DFT results

| crystal | case | theory | remark | result |
|---|---|---|---|---|
| 3-layer stack of α-In2Se3-type In2S3 (fourfold side down) in AbBcA BcCaB CaAbC stacking | sites lettered from the bottom, anions in capitals | DFT (LDA) | not checked against measurements; rough, as the gap is nearly or fully closed | ⟨φ⟩_2 − ⟨φ⟩_1 (layer averages of the electrostatic potential at the atoms, numbered from the lowest layer) -788.8 mV; ⟨φ⟩_3 − ⟨φ⟩_2 (layer averages of the electrostatic potential at the atoms, numbered from the lowest layer) -765.2 mV |
| WSe$_2$ multilayer (6 layers, AbA/BcB/AbA/BcB/CaC/AbA stacking, bottom to top) | sites lettered from the bottom, anions in capitals | optB86b-vdW | not checked against measurements | ⟨φ⟩_2 − ⟨φ⟩_1 (layer averages of the electrostatic potential at the atoms, numbered from the lowest layer) -39.2 mV; ⟨φ⟩_3 − ⟨φ⟩_2 (layer averages of the electrostatic potential at the atoms, numbered from the lowest layer) 47.8 mV; ⟨φ⟩_4 − ⟨φ⟩_3 (layer averages of the electrostatic potential at the atoms, numbered from the lowest layer) -49.5 mV; ⟨φ⟩_5 − ⟨φ⟩_4 (layer averages of the electrostatic potential at the atoms, numbered from the lowest layer) -50.8 mV; ⟨φ⟩_6 − ⟨φ⟩_5 (layer averages of the electrostatic potential at the atoms, numbered from the lowest layer) -58.5 mV |